First-principles data

According to PBEsol ΔSCF on r²SCAN+rVV10 geometries, a surface O atom (bonded to Si, and to Mo of the adsorbate; 0.3 Å below the adsorbate-free surface's top heavy atom) beside the adsorbed product of the step O-MoCl4* + MeOH → O-MoCl3(OMe)* + HCl (earlier: MoCl5 binds at O-H and loses Cl as HCl) on OH-terminated α-cristobalite SiO₂(101) bearing 4.9 single Si–OH groups per square nanometer (areal coverage of 0.61 per square nanometer) (remark: its lab check passed, but had no case like this; the product may have lower forms) has a core-level O 1s binding energy (from the vacuum level of the adsorbate-free surface, calibrated to one measured line) of 537.38 eV and a core-level O 1s binding-energy shift (relative to the substrate's own line) of -0.56 eV.